Calculated properties

We ran B3LYP-D4/C-PCM on transition state 1 in the aqueous-phase Sc–O scission of the Sc$_2$O$_3$ model cluster Sc(OH)$_2$(H$_2$O)-OSc(OH)$_2$(H$_2$O) by HCl (3 further explicit waters, etchant at 1 mol/L, its parts already together, a path on which the metal first binds the new group; at this point: Sc-Cl forms) and found that its magnitude of the imaginary frequency is 86 cm-1 and its Sc-Cl distance (forming bond) is 3.214 Å.

We ran ωB97X-D3(BJ) on the transition state for gas-phase ligand exchange between TiH(CH$_3$)Cl$_2$ and SiH$_4$ to give TiH$_2$(CH$_3$)Cl and SiH$_3$Cl (via the spin-singlet route) and found that its magnitude of the imaginary frequency is 66 cm-1, its Ti-Si distance (additional bond between the two reactants) is 3.02 Å, its Ti-Si Mayer bond order (additional bond between the two reactants) is 0.21 and its total Hirshfeld charge on the first reactant's atoms is -0.03 e.

We ran ωB97X-D3(BJ) on the transition state of the gas-phase abstraction reaction between SiCl(CH$_3$)$_3$ and CF$_3$ to give SiCl(CH$_2$)(CH$_3$)$_2$ and CHF$_3$ (doublet-state reaction) and found that its magnitude of the imaginary frequency is 1825 cm-1, its total Hirshfeld charge on the first reactant's atoms is 0.04 e and its net spin population on the first reactant's atoms is 0.51.

When the transition state for the gas-phase protolysis reaction Hf(CH$_3$O)$_4$ + CH$_3$CH$_2$OH → Hf(CH$_3$CH$_2$O)(CH$_3$O)$_3$ + CH$_3$OH (via the spin-singlet route) is calculated with ωB97X-D3(BJ), the magnitude of the imaginary frequency is 856 cm-1 and the total Hirshfeld charge on the first reactant's atoms is -0.02 e.

We ran ωB97X-D3(BJ) on the transition state of the gas-phase protolysis Si(CH3)4 + HI → SiI(CH3)3 + CH4 (singlet path) and found that its magnitude of the imaginary frequency is 108 cm-1, its Si-H distance (additional bond between the two reactants) is 1.87 Å, its Si-H Mayer bond order (additional bond between the two reactants) is 0.18 and its total Hirshfeld charge on the first reactant's atoms is 0.44 e.

We ran ωB97X-D3(BJ) on the transition state of the gas-phase ligand exchange Ir(acac)(cod) + BCl3 → Ir(cod)Cl + BCl2OC(CH3)(CHC(CH3)(O)) (singlet path, step 2 of 2; acac: acetylacetonate, cod: 1,5-cyclooctadiene) and found that its magnitude of the imaginary frequency is 110 cm-1 and its total Hirshfeld charge on the first reactant's atoms is 0.24 e.

When the transition state of the gas-phase abstraction Ru(cymene)(tmm) + CH3 → Ru(cyclo[C(CH(CH3)2)CHCHC(CH2)CHCH])(tmm) + CH4 (doublet path; cymene: p-cymene, tmm: trimethylenemethane) is calculated with ωB97X-D3(BJ), the magnitude of the imaginary frequency is 1801 cm-1, the total Hirshfeld charge on the first reactant's atoms is 0.00 e and the net spin population on the first reactant's atoms is 0.49.

We ran ωB97X-D3(BJ) on the gas-phase transition state of CoCl$_2$ + N$_2$O -> CoOCl$_2$ + N$_2$ (O transfer) (quartet state) and found that its magnitude of the imaginary frequency is 1048 cm-1, its total Hirshfeld charge on the first reactant's atoms is -0.05 e and its net spin population on the first reactant's atoms is 3.22.

When the transition state of the gas-phase protolysis Al(CH3CH(CH3)O)(CH3)F + HF → Al(CH3CH(CH3)O)F2 + CH4 (via the spin-singlet route) is calculated with ωB97X-D3(BJ), the magnitude of the imaginary frequency is 593 cm-1 and the total Hirshfeld charge on the first reactant's atoms is -0.04 e.